DFT results

- rhombohedral Cl₆KV (R3̄, #148): r2SCAN+rVV10 net magnetization 0.00 μB/atom
- ScGaTi2NbSbO12 (Cm): r²SCAN net magnetization 0.00 μB/atom
- CsScBr4 (P21/c): HSE net magnetization 0.00 μB/atom
- tetragonal Pt₅SbSi (P4/mmm, #123): r²SCAN net magnetization 0.00 μB/atom
- monoclinic B₄FeW₄ (C2/m, #12): GGA-PBEsol net magnetization 0.00 μB/atom
- tetragonal BeGa₂O₄ (I4̄, #82): r²SCAN net magnetization 0.00 μB/atom
- rhombohedral O₃Rb₂Sn₂ (R3̄m, #166): r2SCAN+rVV10 net magnetization 0.00 μB/atom
- rhombohedral CdO₂Sr (R3̄m, #166): r²SCAN net magnetization 0.00 μB/atom
- weberite-type Ba₂O₇U₂: r2SCAN+U (remark: the magnetic order is undecided) net magnetization 0.00 μB/atom
- monoclinic Sb₂Sr (P2₁/m, #11): vdW-DF-cx net magnetization 0.00 μB/atom
- rhombohedral GeSe₂Sn (R3m, #160): r²SCAN net magnetization 0.00 μB/atom
- triclinic AlGeK₂NaS₅ (P1, #1): r²SCAN net magnetization 0.00 μB/atom
- O1-CoO2 (P-3m1): r2SCAN+U net magnetization 0.00 μB/atom
- orthorhombic Cu₃InO₆ (Cmmm, #65): r2SCAN+U net magnetization 0.00 μB/atom
- rhombohedral NbO₆RbSc₂ (R3̄, #148): PBE0 net magnetization 0.00 μB/atom
- orthorhombic indium disilicate (Pnma, #62): r2SCANh net magnetization 0.00 μB/atom
- Li4LuMgP3 (R3m): r2SCAN+rVV10 net magnetization 0.00 μB/atom
- orthorhombic Ge₃O₈Pd (Cmmm, #65): HSE net magnetization 0.00 μB/atom
- trigonal Hf₃LiS₆ (P3̄m1, #164): r2SCAN+rVV10 net magnetization 0.00 μB/atom
- trigonal SSb₂Sc₃ (P3̄m1, #164): r2SCAN+rVV10 net magnetization 0.00 μB/atom
- orthorhombic As₂GaLiZn (Fdd2, #43): r²SCAN net magnetization 0.00 μB/atom
- hexagonal Cd₃NdP₃ (P6₃/mmc, #194): r²SCAN (remark: 4f moments left out) net magnetization 0.00 μB/atom
- Cs2W3Mo3Se6 (P-6): r2SCAN+rVV10 net magnetization 0.00 μB/atom
- tetragonal MgRuSn₄ (I4/mcm, #140): r²SCAN net magnetization 0.00 μB/atom
- tetragonal S₄SnTl₂Zn (I4̄2m, #121): r²SCAN net magnetization 0.00 μB/atom
- trigonal BaBiMg₃Sb₂Te (P3̄m1, #164): optB86b-vdW net magnetization 0.00 μB/atom
- cubic Bi₃In (Im3̄m, #229): r2SCAN+rVV10 net magnetization 0.00 μB/atom
- BaInO (P4/mmm): r²SCAN net magnetization 0.00 μB/atom
- rhombohedral Ba₂CrNiO₁₂Os₂Sr₂ (R3̄m, #166): r²SCAN net magnetization 0.20 μB/atom
- Ni4VO4(PO4)F2 (P21): r2SCAN+U net magnetization 0.00 μB/atom
- NdTaO4 (P2/c): r2SCAN+rVV10 (remark: 4f moments left out) net magnetization 0.00 μB/atom
- IrPd2PtCu4As (Amm2): r2SCAN+rVV10 net magnetization 0.00 μB/atom